Simulation summary

Q: What does r2SCAN+rVV10 give for a short-circuited TiN(111)/ZrO₂(001)/TiN(111) capacitor with a polar Pca2_1 film and Ti-terminated electrodes (8 cation planes thick, rock-salt TiN strained to fit the film, abrupt single-domain model, polarization counted from cubic fluorite, with 1/2 H added for each outermost cation at its top interface, polarized away from the top interface) (remark: not checked against measurements; includes any change in the interface's reconstruction)?
A: The energy of H addition to the stoichiometric interface, relative to H₂ at 0 K, uncorrected is -0.70 eV per H added.